First-principles data

sphalerite ZnTe, In_Zn defect, in the growth that favours it most, with chemical potentials relative to the elements of 0 eV for In and -0.19 eV for Zn | r2SCAN+rVV10 with HSE06 band edges (remark: not checked against measurements) | ΔEf(q = +1) with the Fermi energy at the VBM: -0.65 eV | ΔEf(q = -1) with the Fermi energy at the VBM: 3.15 eV
ζ-Nb₂O₅, Moᵢ defect, in the growth that favours it most, with chemical potentials relative to the elements of 0 eV for Mo | r2SCAN with HSE06 band edges (remark: a lower state may be missing; the guest may have taken a host atom's site; an unsure finite-size correction; not checked against measurements) | ΔEf(q = +5) with the Fermi energy at the VBM: -14.03 eV